compound; space group; case; method; result
PdKF₃; I4/mcm; -; r2SCAN linear response; "magnon band width W_mag (linear-response method) 328 meV; Curie-Weiss temperature from linear response -917 K; spin-wave velocity (linear response) 132.2 km/s"
RbFeO2; I-42d; -; r2SCAN linear response; "magnon band width W_mag (linear-response method) 180 meV; Curie-Weiss temperature from linear response -1482 K; spin-wave velocity (linear response) 55.9 km/s"
CsZnFeTe3; Pmm2; -; r2SCAN linear response; "magnon band width W_mag (linear-response method) 140 meV; Curie-Weiss temperature from linear response -973 K; spin-wave velocity (linear response) 69.5 km/s"
CoCu₂Sr₂O₂Se₂; I4/mmm; -; r2SCAN linear response; "magnon band width W_mag (linear-response method) 58 meV; Curie-Weiss temperature from linear response -205 K; spin-wave velocity (linear response) 23.6 km/s"
infinite-layer NiNdO₂; -; -; r2SCAN linear response; "magnon band width W_mag (linear-response method) 263 meV; Curie-Weiss temperature from linear response -248 K; spin-wave velocity (linear response) 76.8 km/s; Néel temperature in the mean-field approximation (linear response) 421 K"
BaCoS2; Pmmn; -; r2SCAN linear response; magnon band width W_mag (linear-response method) 105 meV
SrLaFeO4; P4/mmm; -; r2SCAN linear response; "magnon band width W_mag (linear-response method) 131 meV; Curie-Weiss temperature from linear response -1088 K; spin-wave velocity (linear response) 49.1 km/s"
Sr2FeO4; I4/mmm; transition: Curie; r2SCAN linear response; magnon band width W_mag (linear-response method) 313 meV
Cr2O3F; P1; transition: Curie; r2SCAN linear response; magnon band width W_mag (linear-response method) 229 meV
titanium oxybromide; Pmmn; -; r2SCAN linear response; "magnon band width W_mag (linear-response method) 61 meV; Curie-Weiss temperature from linear response -73 K; Néel temperature in the mean-field approximation (linear response) 103 K"
CaVHO2; C2/c; -; r2SCAN linear response; magnon band width W_mag (linear-response method) 209 meV
vanadium monoxide; C2/m; -; r2SCAN linear response; "magnon band width W_mag (linear-response method) 370 meV; Curie-Weiss temperature from linear response -1749 K; spin-wave velocity (linear response) 106.8 km/s; Néel temperature in the mean-field approximation (linear response) 1378 K"